Computed values

r2SCAN gives Sr3PbO4 in Pm-3m (on the lattice of Sr3CaO4) a calculated band-gap energy of 1.76 eV.

PBEsol gives Li2SiWO6 in R3 a formation energy from the elements of -2.37 eV per atom.

SOGGA gives BaAgIn6 in P4/mmm a formation energy from the elements of -0.26 eV per atom.

r2SCAN predicts that Ti4PtNiAl6 in Imm2 (biaxially strained by +1% in the (001) plane) has a lattice parameter along the a axis of 3.926 angstrom, a lattice parameter b of 3.945 angstrom, a unit cell dimension c of 23.58 angstrom, a calculated density of 5.520 g/cm3, an average nearest-neighbor distance of 2.720 angstrom and a shortest center-to-vertex distance in the Ti coordination polyhedron of 2.684 angstrom.